First-principles data

## CdBeSe2 (I-42d)
DFT-r2SCAN results
mean longitudinal polar phonon: 32 meV

## As2 Ba1 P1 (C2/m)
r2SCAN+rVV10 and r2SCAN results
mean longitudinal polar phonon: 16 meV

## strontium beryllium nitride SrBe2N2 (I4/mcm)
DFT-r2SCAN results
mean longitudinal polar phonon: 62 meV

## Bi3ScO6 (R-3)
DFT-r2SCAN results
mean longitudinal polar phonon: 55 meV

## La(CO3)F (lanthanum fluorocarbonate) (P-62m)
DFT-r2SCAN results
mean longitudinal polar phonon: 49 meV

## Al1 N1 O2 Zn2 (Cmc21)
DFT-r2SCAN results
mean longitudinal polar phonon: 74 meV

## half-Heusler niobium iron antimonide
DFT-r2SCAN results
mean longitudinal polar phonon: 44 meV

## Ba2HfO2S2 (I4/mmm)
DFT-r2SCAN results
mean longitudinal polar phonon: 43 meV

## indium selenide InSe3 (P1)
r2SCAN+rVV10 and r2SCAN results
mean longitudinal polar phonon: 15 meV

## La1 O1 Se1 (Cmce)
DFT-r2SCAN results
mean longitudinal polar phonon: 39 meV

## potassium silver phosphide K2AgP (Cmcm)
r2SCAN+rVV10 and r2SCAN results
mean longitudinal polar phonon: 22 meV

## magnesium cadmium oxide MgCd2O3 (Cc)
DFT-r2SCAN results
mean longitudinal polar phonon: 60 meV

## ZrS2 (R-3m)
r2SCAN+rVV10 and r2SCAN results
mean longitudinal polar phonon: 39 meV

## bismuth cobalt oxide Bi3CoO7 (Ama2)
r2SCAN+U results
mean longitudinal polar phonon: 45 meV

## B4 Ba1 S7 (Pmn21)
DFT-r2SCAN results
mean longitudinal polar phonon: 29 meV

## Cu2S (P43212)
DFT-r2SCAN results
mean longitudinal polar phonon: 27 meV